{"compound": "TiTaMo6", "space_group": "P4/mmm", "method": "DFT (LDA)", "DOS near EF (about ±0.2 eV) [states/eV per atom]": 0.584}
{"compound": "magnesium vanadium nitride (Mg4VN4)", "space_group": "P-43m", "system": "biaxially strained by +1.2% in the (001) plane", "method": "r²SCAN+rVV10", "DOS near EF (about ±0.2 eV) [states/eV per atom]": 0.311, "spin polarization P close to the Fermi level [%]": 100, "maximum spin magnetic moment on a single atom [μ_B]": 1.126}